DFT results

inward H diffusion at stepped Ir(211), the most weakly bound atom of an adsorbed layer of 9.6 H atoms/nm² (7 per cell), with the others left on the surface, from its most stable site on the surface to that up to 2.15 Å deep, no tunneling by RPBE + harmonic transition-state theory on rescaled rev-vdW-DF2 geometries and vibrations (remark: not checked against measurements) -> lg(k/s⁻¹) at 200 °C -1.3, lg(k/s⁻¹) at 300 °C 1.2, lg(k/s⁻¹) at 400 °C 3.0
(Ca, F) co-doped rutile TiO2 with 1 Ca replacing Ti and 2 F replacing O in 8 formula units, lowest-energy ordering found, stress-free lattice, symmetry P1, ideal rutile axes chosen so that a ≤ b, single domain, mechanically clamped response at 0 K by GGA-PBEsol (remark: the same calculation in r2SCAN+rVV10 missed its lab check; the cell is polar, so this may be a frozen ferroelectric's response; undoped rutile TiO2 comes out much too soft) -> mean zero-frequency dielectric permittivity ε(0) 70.6, static relative permittivity along the a axis 70.3, static permittivity εb 66.0, static relative permittivity along the c axis 75.6
gas-phase reaction MoO2Cl2(thf) → MoO2Cl2 + THF, thf: tetrahydrofuran by r2SCAN-D4//PBE0-D3(BJ) (remark: this method missed its lab check) -> bond dissociation enthalpy, ΔH_298 48.1 kJ mol⁻¹
Al2O3(0001) (α phase, clean surface), Cl atom (in BCl2; bonded to B, and to Al of the surface; one of 2 alike) of reacted BCl3 (split into BCl2 (on Al and O) and Cl (on Al)), areal coverage of 0.73 per square nanometer by PBEsol ΔSCF on r2SCAN+rVV10 geometries (remark: its lab check passed, but had no case like this; other products may be lower) -> EB(Cl 2p3/2) (adsorbate-free surface E_vac = 0, calibrated to one experimental line) 204.92 eV
amorphous In-Ga-Zn oxide (In:Ga:Zn = 2:2:1), In atom (bonded to 5 O; 3.01 Å from the defect) at interstitial H (charge -1; as a hydroxyl; nearest metals Zn at 2.5 Å, In at 2.6 Å, In at 2.6 Å, Zn at 2.9 Å and Ga at 3.0 Å) by r²SCAN (remark: not checked against measurements; a learned potential made the glass; metals trap two of the electrons, and in HSE06 such forms are almost never as stable as charge +1; includes a lasting rearrangement of the glass; without the cell's charged background, about 0.2 eV higher per unit of positive charge; with the core hole its sign may differ) -> In 1s binding energy shift without final-state effects, relative to the In average in the defect-free film 0.07 eV, initial-state ΔBE(In 1s) vs. the same atom without the defect 0.25 eV
interstitial H at the 52.2° Σ75 asymmetric GB in bcc Mo with (3 -4 0)/(2 -11 10) planes, rank 3 among 210 sites, lowest MLIP energy first, solute density 0.67 nm⁻² by r²SCAN (remark: not checked against measurements) -> solute energy relative to that at its most favourable site in bulk Mo (negative values indicate a segregation tendency) -0.89 eV
clean Cu(111), surface Cu atom (bonded to 9 Cu, and to N of the adsorbate; 0.1 Å above the adsorbate-free surface's top heavy atom; one of 2 alike) beside intact adsorbed ethylenediamine, areal coverage of 1.14 per square nanometer by r2SCAN on r2SCAN+rVV10 geometries -> Bader charge on Cu in the ground state 0.15 e, Bader atomic charge q(Cu) in the core-hole final state, hole charge counted 0.65 e
amorphous InGaZnO4 (cooled at 270 K/ps), O atom (bonded to 2 Ga and 2 Zn; 3.56 Å from the defect) at interstitial H (charge +1; as a hydroxyl; nearest metals Ga at 2.4 Å, Zn at 2.5 Å, Zn at 2.6 Å, In at 2.9 Å and Zn at 2.9 Å) by r²SCAN (remark: such values missed their lab check; a learned potential made the glass; includes a lasting rearrangement of the glass) -> electric quadrupole coupling constant C_Q of the O-17 nucleus -4.31 MHz, ηQ 0.72
α-gallium nitride, Ga-on-N antisite defect, charge -1, spin 1/2, about Cs symmetry, nucleus: Ga with 4 N at 1.92 to 1.96 Å, 4.99 Å from the atom with the most spin, mean of 2 alike by r2SCAN on HSE06 geometries (remark: the isotropic part lacks core polarization; in a test radical the isotropic part was over 25% off the all-electron value) -> isotropic hyperfine parameter a(⁶⁹Ga) 39.7 MHz, Ga-69 dipolar hyperfine constant A_dip (A∥ = A_iso + 2A_dip) 3.02 MHz
NbCl5 adsorbed on bare monoclinic ZrO2(-111), coverage 0.75 per nm², intact by ωB97M-V//r2SCAN+rVV10 (remark: not checked against measurements) -> adsorbate binding energy Eb (more negative = stronger binding) -3.63 eV
the gas-phase dissociative electron attachment e⁻ + SbH2(iPr) → SbH(iPr)⁻ + H by PBE0-D3(BJ)//ωB97X-D3(BJ) (remark: not checked against measurements) -> thermochemical reaction threshold ΔE(0 K) 1.58 eV
one zinc atom on an unsupported, defect-free monolayer of 1T-ZrS2, landing site, 48 atoms in the sheet supercell by r2SCAN+rVV10 (remark: the spin state depends on the k-mesh) -> E_HOMO vs. vacuum level on the side with the atom -5.05 eV, energy of the lowest unoccupied state referenced to the atom-side vacuum level -4.98 eV
gaseous Sn(dmamp)2, name: bis(1-dimethylamino-2-methyl-2-propoxo)tin by ωB97M-V//ωB97X-D3(BJ) (remark: the ion is at best metastable) -> Sn 5p character of the added electron's orbital after structural rearrangement of the anion 88 %, O 2p character of the added electron's orbital after structural rearrangement of the anion 8 %, RMS radius of the excess-electron orbital in the rearranged anion 2.2 Å
amorphous In-Ga-Zn oxide (In:Ga:Zn = 1:1:4), In atom (bonded to 5 O; 3.83 Å from the defect) at an O vacancy (charge 0; the missing O was bonded to 1 In, 1 Ga and 1 Zn; nearest metals Ga at 1.4 Å, In at 1.8 Å, Zn at 2.5 Å, In at 3.5 Å and In at 3.5 Å) by HSE06 on r2SCAN geometries (remark: such values missed their lab check, which had only other elements; a learned potential made the glass) -> C_Q (e²qQ/h) of ¹¹⁵In -139 MHz
dissociative electron ionisation of an isolated AlF2 molecule giving neutral AlF, F⁺ and 2 outgoing electrons by ωB97M-V//ωB97X-D3(BJ) (remark: not checked against measurements) -> thermochemical reaction threshold ΔE(0 K) 21.73 eV
GeS2 (amorphous), reaction Ge-S + HF → Ge-F + H-S of one molecule with one Ge-S bond, for one representative 2.26 Å Ge–S bond, attacked Ge coordinated by 4 S, leaving S by 2 Ge, Ge–S–Ge angle 82° by PBE0-D3(BJ) on r2SCAN+rVV10 geometries (remark: not checked against measurements; a learned potential made the glass) -> E(pre-reaction complex) − E(empty glass) − E(free molecule) 0.11 eV
Na-substituted wurtzite Zn0.67Mg0.33O, 4.17% on cation sites, with 2.08% of O sites vacant to compensate, fully relaxed Zn30Mg16Na2O47 supercell, one special quasi-random structure by r2SCAN+rVV10 -> volume per cation 23.74 Å^3, c/a 1.583, average internal parameter u 0.3875
zb-AlN:Mg,Ti with Mg on 16.7% and Ti on 16.7% of cation sites, fully relaxed Al32Mg8Ti8N48 supercell, one special quasi-random structure by GGA-PBEsol (remark: not checked against measurements) -> cell parameter a 4.461 Å
Al4Ca (I4/mmm), Ca-site Cl by RPBE (remark: not checked against measurements) -> relative formation energy of Cl (most stable site = 0) under extreme Al-rich conditions, at which a native defect forms at no energy cost 0.00 eV, relative formation energy of Cl (most stable site = 0) under extreme Ca-rich conditions, at which a native defect forms at no energy cost 2.59 eV, formation energy relative to the most stable Cl site, at the midpoint of the chemical potential range 0.99 eV
amorphous InGaO_x (In/Ga = 1/1), O atom (bonded to 1 In and 2 Ga; 3.64 Å from the defect) at interstitial H (charge +1; as a hydroxyl; nearest metals In at 2.7 Å, In at 2.7 Å, In at 2.7 Å, Ga at 3.0 Å and In at 3.3 Å) by r²SCAN (remark: not checked against measurements; a learned potential made the glass; without the cell's charged background, about 0.2 eV higher per unit of positive charge; with the core hole its sign may differ) -> O 1s binding energy shift without final-state effects, relative to the O average in the defect-free film -0.15 eV, initial-state ΔBE(O 1s) vs. the same atom without the defect -0.01 eV
gaseous SiF3(OMe), name: trifluoro(methoxy)silane by CCSD(T)//ωB97X-D3(BJ) (remark: not checked against measurements) -> IE_v 12.32 eV, first adiabatic ionization energy 11.36 eV
La-substituted polar orthorhombic ZrO2 with La on 6.25% of cation sites and 1.56% of the O sites vacant to compensate it, (001) layer strained biaxially by -2%, random alloy modelled by a single Zr30La2O63 SQS, no domain walls, long axis as 1 and polarization direction as 3, fluorite taken as the nonpolar reference by r²SCAN (remark: not checked against measurements; functionals disagree widely) -> piezoelectric tensor component e33 -0.81 C m⁻²
Ba-substituted polar orthorhombic ZrO2 with Ba on 3.12% of cation sites and 1.56% of the O sites vacant to compensate it, (001) film, -2% biaxial strain, Zr31BaO63 SQS cell, homogeneous polarization switching with polar and spacer layers interchanged by r2SCAN+rVV10 -> mean anion displacement relative to the cations 0.574 Å, average effective charge carried by an anion during switching -2.04 e
bilayer of WSSe (S-W-Se from the bottom) on MoSSe (S-Mo-Se from the bottom) in AbA AcA stacking, site letters run upward, cations lowercase and anions uppercase, layers constrained to equal in-plane lattice constants by rev-vdW-DF2 (remark: not checked against measurements; sensitive to the choice of valence shells) -> relative energy with respect to AbA BaB stacking 71.01 meV per unit cell, distance from the top atomic plane of the lower layer to the bottom atomic plane of the upper layer 3.681 Å